{"compound": "AgLaCa2F8", "space_group": "#139", "method": "r2SCAN meta-GGA", "high-frequency dielectric constant": 2.43}
{"compound": "orthorhombic LuLaO3", "method": "r2SCANh", "high-frequency dielectric constant": 4.14, "lowest optical phonon frequency at Γ [1/cm]": 76, "highest Γ-point phonon frequency including LO–TO splitting [1/cm]": 640}
{"compound": "GaMgAgSe3", "space_group": "#8", "method": "r2SCAN meta-GGA", "high-frequency dielectric constant": 6.31}
{"compound": "CuLu3O6", "space_group": "#2", "method": "HSE06 hybrid DFT", "high-frequency dielectric constant": 4.65, "lowest optical phonon frequency at Γ [1/cm]": 88, "highest Γ-point phonon frequency including LO–TO splitting [1/cm]": 698, "birefringence in the static limit": 0.865, "lowest polar phonon frequency [1/cm]": 88}
{"compound": "Ni2CoP2O8", "space_group": "#14", "method": "HSE06, on the structure from r2SCAN+U", "high-frequency dielectric constant": 3.14}
{"compound": "MoYO3", "space_group": "#62", "method": "HSE06, on the structure from r2SCAN", "high-frequency dielectric constant": 5.45}
{"compound": "calcite-type CdCO3", "method": "r2SCAN meta-GGA", "high-frequency dielectric constant": 3.13, "lowest optical phonon frequency at Γ [1/cm]": 91, "highest Γ-point phonon frequency including LO–TO splitting [1/cm]": 1546, "average frequency of the IR-active modes [1/cm]": 121}
{"compound": "Ti3GeO8", "space_group": "#21", "method": "r2SCANh", "high-frequency dielectric constant": 5.04, "lowest optical phonon frequency at Γ [1/cm]": 130, "highest Γ-point phonon frequency including LO–TO splitting [1/cm]": 872}